Simulation summary

CoFe (space group P21/m), (010) surface, 11.8 Å film by DFT-LDA → density of states within about 0.2 eV of the Fermi level 1.139 states/eV per atom, spin polarisation near the Fermi level -64.22 %, largest spin moment on one atom 2.661 μB
MoTaSe₃Te (space group No. 156), Sc-on-Mo substitution (Sc(Mo)), 1 in 4 by rVV10 → lattice constant a 3.525 Å, lattice constant c 13.29 Å, mean distance from the doped site to its 6 nearest neighbours 2.772 Å, change in volume per atom 2.017 %